Computed values

Compound, Case, Method, Isotropic ¹⁴N hfcc [MHz], ¹⁴N dipolar HFCC A_dip (A∥ = A_iso + 2A_dip) [MHz], ¹⁴N quadrupole coupling constant e²qQ/h [MHz], Integrated spin magnetization in the atom's Voronoi volume [electrons]
h-BN, "Mg_B-V_N, at the measured lattice, charge -1, spin 1/2, about Cs symmetry, nucleus: N with 3 B at 1.44 to 1.45 Å, 3.28 Å from the atom with the most spin, mean of 2 alike", PBEsol on HSE06 geometries, 1.45, 0.37, 0.11, 0.009